Computed values

Within RPA@r²SCAN, LiPbF$_{3}$ (R3m) is found to have a formation energy of -2.71 eV per atom.
Within DFT-LDA, Hf$_{2}$SSe$_{2}$Te (P3m1) is found to have a formation energy of -1.29 eV per atom.
Within GGA-PBEsol, CsRbPtH$_{2}$ (R3m) is found to have a formation energy of -0.29 eV per atom.
LiPbSeI (R3m) was studied in AM05 (remark: doubtful: it includes the strain energy of another functional's geometry), where its formation energy equals -0.86 eV per atom.
AcScWO$_{6}$ (P312) was studied in r²SCAN, where its formation energy equals -3.26 eV per atom.
Within PET-OMat-S (machine-learned potential), ZrIr2Ni (P4/mmm) is found to have a formation energy of -0.64 eV per atom.
Within LAK, SrZn$_{3}$Si (I4mm) is found to have a formation energy of -0.29 eV per atom.
NbO$_{2}$ (P6$_{3}$/mmc) was studied in rVV10, where its formation energy equals -2.39 eV per atom. As measured, NbO2 (I41/a) has a formation enthalpy of -796.2 kJ/mol, or -2.751 eV/atom (298 K).
Within OFR2, Cd$_{3}$Hg$_{2}$Te$_{5}$ (R3m) (remark: doubtful: it includes the strain energy of another functional's geometry) is found to have a formation energy of -0.35 eV per atom.
MgZnIn$_{2}$F$_{6}$ (Fm-3m) was studied in DFT-LDA, where its formation energy equals -2.53 eV per atom.
Sr$_{2}$Au$_{4}$ZnAgAl$_{4}$ (C2/m) was studied in AM05 (remark: doubtful: it includes the strain energy of another functional's geometry), where its formation energy equals -0.49 eV per atom.
Within r²SCAN, CsNa$_{2}$As (R-3m) is found to have a formation energy of -0.49 eV per atom.
Within r²SCAN+rVV10, Co2FeZn (P4/mmm) (remark: doubtful: it includes the strain energy of another functional's geometry) is found to have a formation energy of -0.05 eV per atom.
ScAs$_{3}$Se$_{4}$Te$_{2}$ (Cm) was studied in r²SCAN+D3(BJ), where its formation energy equals -0.48 eV per atom.
Within r²SCAN, MoPd$_{3}$ (I4/mmm) is found to have a formation energy of -0.03 eV per atom.
BeZn$_{4}$Se$_{5}$ (R3m) was studied in HSE (remark: doubtful: it includes the strain energy of another functional's geometry), where its formation energy equals -0.85 eV per atom.
Within PBEsol+D3(BJ), AgGa2Ge (P4/mmm) is found to have a formation energy of 0.08 eV per atom.
Within TM, BaCa$_{3}$S$_{4}$ (Cmmm) (remark: doubtful: it includes the strain energy of another functional's geometry) is found to have a formation energy of -2.22 eV per atom.
Within BLYP, PdAuNiSn$_{2}$ (P3m1) (remark: doubtful: it includes the strain energy of another functional's geometry) is found to have a formation energy of -0.07 eV per atom.
Within optB88-vdW, SrZn2F6 (P-31m) is found to have a formation energy of -3.04 eV per atom.
Within optPBE-vdW, PbTi$_{2}$O$_{5}$ (C2) is found to have a formation energy of -2.83 eV per atom.
Within GGA-PBEsol, In$_{3}$AlAs$_{3}$P (R3m) is found to have a formation energy of -0.25 eV per atom.
Li$_{3}$VO$_{4}$ (P-43m) was studied in LAK, where its formation energy equals -2.60 eV per atom.
HfMoSi (Ima2) was studied in AM05 (remark: doubtful: it includes the strain energy of another functional's geometry), where its formation energy equals -0.61 eV per atom.
Within GGA-PBEsol, Cd$_{2}$Be$_{4}$S$_{3}$Se$_{3}$ (P3m1) is found to have a formation energy of -0.74 eV per atom.
KLiNb$_{2}$O$_{6}$ (R3m) was studied in RPA@r²SCAN, where its formation energy equals -2.65 eV per atom.
CaPd$_{2}$Ag$_{4}$ (I4/mmm) was studied in r²SCAN, where its formation energy equals -0.24 eV per atom.
Within DFT-LDA, MgSc$_{2}$Se$_{4}$ (I-42m) is found to have a formation energy of -1.32 eV per atom.
Ir$_{2}$AlSi (Fm-3m) was studied in TM, where its formation energy equals -0.61 eV per atom.
KPbTlBr6 (P312) was studied in GGA-PBEsol, where its formation energy equals -1.03 eV per atom.
Cd$_{5}$MgSe$_{4}$Te$_{2}$ (P3m1) was studied in PBEsol+D3 (remark: doubtful: it includes the strain energy of another functional's geometry), where its formation energy equals -0.55 eV per atom.
SeP$_{2}$O$_{6}$F$_{2}$ (P-3) was studied in SevenNet-l3i5+D3(BJ) (machine-learned potential), where its formation energy equals -1.76 eV per atom.